Formula, Space group, System, Theory, Remark, Result
bare Al(111), -, "band of the Ru-C stretch of CH2 bonded to C and Ru (mixed with the skeletal bend at C bonded to O and Ru; skeletal bend at Ru bonded to three Al and six C; the higher in wavenumber of 2 such; one mode per cell) at the reacting site after the step Ru(dmbd)(CO)3 → Ru(dmbd)(CO)2* + CO* (dmbd = 2,3-dimethylbutadiene), 1.1 nm² cell", rev-vdW-DF2, such values missed their lab check in r2SCAN+rVV10; the product may have lower forms, vibrational frequency in the harmonic approximation 363 cm^-1
amorphous InGaZnO4 surface with 6.9 OH groups per nm², -, "band of the symmetric Al-C stretch of CH3 bonded to Al (mixed with the rock of CH3 bonded to Al; one mode per cell) at the reacting site before the step O-H* + O-AlMe2* → (O)2AlMe* + CH4 (earlier: AlMe3 monomer binds at O-H and loses Me as CH4), slab model with a cell area of 1.2 nm²", rev-vdW-DF2, "such values missed their lab check in r2SCAN+rVV10; one small patch, and a learned potential made the glass", vibrational frequency in the harmonic approximation 575 cm^-1
(101)-oriented alpha-cristobalite SiO2 with 4.9 Q3 Si-OH surface sites per nm², -, "band of the bend of OH bonded to Si (mixed with the Si-O stretch of OH bonded to Si; motion of the slab's own bonds; the 3rd highest in wavenumber of 3 such; one mode per cell) at the reacting site after the step O-H* + Mo(NtBu)2(NMe2)2 → O-Mo(NtBu)2(NMe2)* + HNMe2, slab model with a cell area of 1.6 nm²", r2SCAN+rVV10, such values missed their lab check in r2SCAN+rVV10; the product may have lower forms, vibrational frequency in the harmonic approximation 877 cm^-1
β-Si3N4(0001) covered with NH2 (6.0 nm⁻²) and NH (6.0 nm⁻²), -, "band of the antisymmetric C-H stretch of CH2 bonded to two C (one mode per cell) at the reacting site after the step N-H* + Ru(EtCp)(dmpd) → N-Ru(EtCp)* + Hdmpd (dmpd = 2,4-dimethylpentadienyl), slab model with a cell area of 1.5 nm²", r2SCAN+rVV10, such values missed their lab check in r2SCAN+rVV10; the product may have lower forms, vibrational frequency in the harmonic approximation 3025 cm^-1; anharmonic vibrational frequency in the Morse approximation 2894 cm^-1; harmonic wavenumber with deuterium substituted for hydrogen 2238 cm^-1
bare Ir(111), -, "band of the skeletal bend at CH bonded to two C and Ru (the lower in wavenumber of 2 such; 3 modes per cell) at the reacting site after the step Ru(EtCp)2 → C14H17Ru* + H* (Ru(EtCp)2 dissociates at a C-H bond of an ethyl's CH3), 1.0 nm² cell", rev-vdW-DF2, such values missed their lab check in r2SCAN+rVV10; the product may have lower forms, mean harmonic wavenumber weighted by IR intensity 579 cm^-1
"SH/H-terminated Ge(100)-(2×1) (one of each per dimer, all SH on the same side of the dimer row)", -, "band of the symmetric C-H stretch of CH3 bonded to N (6 modes per cell) at the reacting site after the step S-H* + Hf(NMe2)4 → S-Hf(NMe2)3* + HNMe2, slab model with a cell area of 1.3 nm²", DFT (PBEsol), the product may have lower forms, mean harmonic wavenumber weighted by IR intensity 2867 cm^-1
bare Ru(0001) surface, -, "band of the symmetric Ru-O stretch of O bonded to C and three Ru (mixed with the motion of the slab's own bonds; skeletal bend at Ru bonded to O and 9 Ru; one mode per cell) at the reacting site before the step OMe* → O* + CH3* (earlier: OMe is adsorbed alone), slab model with a cell area of 1.0 nm²", DFT (PBEsol), such values missed their lab check in r2SCAN+rVV10, vibrational frequency in the harmonic approximation 335 cm^-1
clean (-111) surface of HfO2 in the monoclinic phase, -, "band of the antisymmetric N-C stretch of CH3 bonded to N (mixed with the rock of CH3 bonded to N; the higher in wavenumber of 2 such; one mode per cell) at the reacting site after the step SiMe2(NMe2)2 → SiMe2(NMe2)* + NMe2*, slab model with a cell area of 1.3 nm²", rev-vdW-DF2, such values missed their lab check in r2SCAN+rVV10; the product may have lower forms, vibrational frequency in the harmonic approximation 1131 cm^-1
clean TiN(100), -, "band of the antisymmetric Si-C stretch of CH3 bonded to Si (mixed with the rock of CH3 bonded to Si; the lower in wavenumber of 2 such; 2 modes per cell) at the reacting site after the step SiMe3Cl → SiMe3* + Cl*, slab model with a cell area of 1.2 nm²", DFT (PBEsol), such values missed their lab check in r2SCAN+rVV10; the product may have lower forms, mean harmonic wavenumber weighted by IR intensity 648 cm^-1
surface-hydroxylated α-Al2O3(0001) with bridge-bonded OH at an areal density of 15.3 nm⁻², -, "band of the O-H stretch of OH bonded to two Al (one mode per cell) at the reacting site after the step O-H* + RuCp2 → O-Ru(C5H5)* + CpH, slab model with a cell area of 1.4 nm²", DFT (PBEsol), such values missed their lab check in r2SCAN+rVV10; the product may have lower forms, vibrational frequency in the harmonic approximation 3698 cm^-1
bixbyite In2O3, -, "Si_In-V_In associate, charge -2, C1 symmetry, local vibrational mode: the highest of 4, mainly a stretch of O-Si", PBEsol at r2SCAN's lattice, "its lab check passed, but had no case like this", vibrational frequency in the harmonic approximation 887 cm^-1
wurtzite ZnO, -, "Al_Zn-Mg_Zn associate, charge +1, Cs symmetry, local vibrational mode: the 3rd highest of 9", RPBE at r2SCAN's lattice, "its lab check passed, but had no case like this", vibrational frequency in the harmonic approximation 686 cm^-1
diamond cubic Si, "Fd-3m, cubic", "B_Si-Fe_i associate, charge +1, Cs but nearly C3v symmetry, local vibrational mode: the 2nd highest of 2", RPBE at r2SCAN's lattice, -, "harmonic vibrational frequency (64-site supercell, single k-point) 542 cm^-1"
zinc-blende GaAs, -, "O_As-Zn_Ga associate, charge 0, C3v symmetry, local vibrational mode: the highest of 2, 2-fold degenerate", RPBE at r2SCAN's lattice, -, "harmonic vibrational frequency (64-site supercell, single k-point) 381 cm^-1"
2H-AlN, -, "Y_Al-H_i associate, charge +1, Cs symmetry, local vibrational mode: the 2nd highest of 4, a bend or wag of H across its bond to N", DFT (r2SCAN), -, vibrational frequency in the harmonic approximation 1014 cm^-1
α-GaN, -, "Li_Ga-Sn_Ga associate, charge -1, Cs symmetry, local vibrational mode: the 2nd highest of 9, mostly of atoms other than the defect's Li", HSE06 at r2SCAN's lattice, may lie within the host's longitudinal optical band, vibrational frequency in the harmonic approximation 763 cm^-1
bare Cu(111) surface, -, "band of the rock of CH3 bonded to N (the highest in wavenumber of 3 such; one mode per cell) at the reacting site after the step SiMe3(NMe2) → SiMe3* + NMe2*, slab model with a cell area of 0.9 nm²", rev-vdW-DF2, such values missed their lab check in r2SCAN+rVV10; the product may have lower forms, vibrational frequency in the harmonic approximation 1174 cm^-1
ordered Hf0.5Zr0.5O2, "Pc, monoclinic", "C_O-Si_Hf associate, polar orthorhombic phase, Hf and Zr in alternate (001) planes, charge -2, at a 4-fold site of O, C1 symmetry, local vibrational mode: the 2nd highest of 3", DFT (r2SCAN), "its lab check passed, but had no case like this; the structure may be metastable in r2SCAN", vibrational frequency in the harmonic approximation 841 cm^-1; wavenumber ν̃ in the harmonic approximation (Si-30 replacing Si-28 on the defect's Si site) 836 cm^-1
tungstenite (WS2), "P63/mmc, hexagonal", "N_S-V_S associate, 2H polytype, at the measured lattice, charge -1, C1 symmetry, local vibrational mode: the 2nd highest of 4", DFT (r2SCAN), -, vibrational frequency in the harmonic approximation 611 cm^-1; harmonic LVM frequency (defect nitrogen as ¹⁵N instead of ¹⁴N) 591 cm^-1
hafnon (HfSiO4), -, "B_Si-V_O associate, charge 0, Cs symmetry, local vibrational mode: the 2nd highest of 2", DFT (r2SCAN), "its lab check passed, but had no case like this; may lie within the host's longitudinal optical band", vibrational frequency in the harmonic approximation 1135 cm^-1; harmonic vibrational frequency with the defect's ¹¹B replaced by ¹⁰B 1166 cm^-1
"4H-SiC(0001), with one OH on each top Si atom", -, "band of the bend of OH bonded to Si (mixed with the rock of CH3 bonded to N; the highest in wavenumber of 4 such; one mode per cell) at the reacting site after the step O-H* + Hf(NMe2)4 → O-Hf(NMe2)3* + HNMe2, 1.0 nm² cell", rev-vdW-DF2, an idealized termination; the product may have lower forms, vibrational frequency in the harmonic approximation 1203 cm^-1
bare Au(111) surface, -, "band of the skeletal bend at N bonded to two Au and two C (mixed with the antisymmetric Au-N stretch of N bonded to two Au and two C; the lower in wavenumber of 2 such; one mode per cell) at the reacting site after the step SiMe3(NMe2) → SiMe3* + NMe2*, slab model with a cell area of 1.2 nm²", DFT (PBEsol), such values missed their lab check in r2SCAN+rVV10; the real surface's full reconstruction is left out; the product may have lower forms, vibrational frequency in the harmonic approximation 365 cm^-1
clean Si0.5Ge0.5(001)-2×1, -, "band of the rock of SiH3 bonded to Si (2 modes per cell) at the reacting site after the step Si2H6(g) → Si2H5* + H* (at the two atoms of one dimer (bare Si and bare Si)), 2.5 nm² cell", DFT (PBEsol), the product may have lower forms, mean harmonic wavenumber weighted by IR intensity 482 cm^-1
bare Mo(110), -, "band of the scissor of CH2 bonded to C and three Mo (one mode per cell) at the reacting site after the step Et* → CH2=CH2* + H* (earlier: Et is adsorbed alone), 1.1 nm² cell", rev-vdW-DF2, such values missed their lab check in r2SCAN+rVV10; the product may have lower forms, vibrational frequency in the harmonic approximation 1393 cm^-1
cubic GaP, -, "S_P-H_i associate, charge 0, C3v symmetry, local vibrational mode: the 3rd highest of 3 found about its light atoms, 2-fold degenerate, in a phonon gap", HSE06 at r2SCAN's lattice, "its lab check passed, but had no case like this", "harmonic vibrational frequency (64-site supercell, single k-point) 302 cm^-1"
zinc-blende InP, -, "Be_In-Se_P associate, charge 0, C3v symmetry, local vibrational mode: the 2nd highest of 4", PBEsol at r2SCAN's lattice, may lie within the host's longitudinal optical band, "harmonic vibrational frequency (64-site supercell, single k-point) 364 cm^-1"